Computed values

## RbGeIO6 (No. 149), T/K = 300
DFT (r2SCAN) results
a-axis lattice thermal conductivity: 8.6 W/m-K
κL along b: 8.6 W/m-K
lattice thermal conductivity along the c axis: 1.4 W/m-K

## MgScInS4 (Imma), at 300 K
DFT (r2SCAN) results
lattice thermal conductivity (kL): 8.7 W/m-K
isotopically pure lattice thermal conductivity: 8.8 W/m-K
lattice thermal conductivity κL for 100 nm grains: 4.0 W/m-K
lattice heat diffusivity: 5.1 mm²/s
isochoric heat capacity per unit volume: 1.71 MJ/(m³ K)
heat-capacity-weighted anharmonic linewidth (% of frequency): 1.6

## Ni2LiP3O10 (No. 11), T/K = 600
r2SCAN+U results
a-axis lattice thermal conductivity: 2.9 W/m-K
κL along b: 2.6 W/m-K
lattice thermal conductivity along the c axis: 3.3 W/m-K

## lithium manganese phosphate (LiMnPO4) (No. 63), T/K = 300
r2SCAN+U results
lattice thermal conductivity (kL): 6.0 W/m-K
isotopically pure lattice thermal conductivity: 6.0 W/m-K
lattice thermal conductivity κL for 100 nm grains: 4.6 W/m-K
lattice heat diffusivity: 2.2 mm²/s
isochoric heat capacity per unit volume: 2.73 MJ/(m³ K)
heat-capacity-weighted anharmonic linewidth (% of frequency): 3.1

## AlLa3S6 (No. 36), T/K = 300
r2SCAN+rVV10 results
lattice thermal conductivity (kL): 3.4 W/m-K
isotopically pure lattice thermal conductivity: 3.4 W/m-K
lattice thermal conductivity κL for 100 nm grains: 1.8 W/m-K
lattice heat diffusivity: 2.3 mm²/s
isochoric heat capacity per unit volume: 1.46 MJ/(m³ K)
heat-capacity-weighted anharmonic linewidth (% of frequency): 1.5

## Mn3YBa4O12 (No. 166), T/K = 300
r2SCAN+U results
lattice thermal conductivity (kL): 2.0 W/m-K
isotopically pure lattice thermal conductivity: 2.0 W/m-K
lattice thermal conductivity κL for 100 nm grains: 1.8 W/m-K
lattice heat diffusivity: 0.83 mm²/s
isochoric heat capacity per unit volume: 2.42 MJ/(m³ K)
heat-capacity-weighted anharmonic linewidth (% of frequency): 2.3

## SnCa2S4 (No. 65), T/K = 300
r2SCAN+rVV10 results
lattice thermal conductivity (kL): 6.4 W/m-K
isotopically pure lattice thermal conductivity: 6.5 W/m-K
lattice thermal conductivity κL for 100 nm grains: 4.2 W/m-K
lattice heat diffusivity: 4.2 mm²/s
isochoric heat capacity per unit volume: 1.52 MJ/(m³ K)
heat-capacity-weighted anharmonic linewidth (% of frequency): 1.5

## Ba2P2TeO9 (No. 2), T/K = 600
DFT (r2SCAN) results
a-axis lattice thermal conductivity: 0.85 W/m-K
κL along b: 1.0 W/m-K
lattice thermal conductivity along the c axis: 0.95 W/m-K

## SrCuInSe3 (P21/m), at 300 K
r2SCAN+rVV10 results
lattice thermal conductivity (kL): 1.5 W/m-K
isotopically pure lattice thermal conductivity: 1.5 W/m-K
lattice thermal conductivity κL for 100 nm grains: 1.1 W/m-K
lattice heat diffusivity: 0.89 mm²/s
isochoric heat capacity per unit volume: 1.66 MJ/(m³ K)
heat-capacity-weighted anharmonic linewidth (% of frequency): 4.3

## ScMnBa2Te5 (No. 36), T/K = 300
r2SCAN+rVV10 results
remark: metallic, and in good metals electrons carry most of the heat; the lattice part leaves out scattering by electrons, so may be too high
a-axis lattice thermal conductivity: 1.6 W/m-K
κL along b: 0.48 W/m-K
lattice thermal conductivity along the c axis: 0.75 W/m-K

## AlGaZn3Se6 (No. 146), T/K = 300
DFT (r2SCAN) results
lattice thermal conductivity (kL): 6.5 W/m-K
isotopically pure lattice thermal conductivity: 6.6 W/m-K
lattice thermal conductivity κL for 100 nm grains: 2.8 W/m-K
lattice heat diffusivity: 4.0 mm²/s
isochoric heat capacity per unit volume: 1.62 MJ/(m³ K)
heat-capacity-weighted anharmonic linewidth (% of frequency): 1.3

## CuCaN (No. 131), T/K = 600
DFT (r2SCAN) results
a-axis lattice thermal conductivity: 6.2 W/m-K
κL along b: 6.2 W/m-K
lattice thermal conductivity along the c axis: 2.6 W/m-K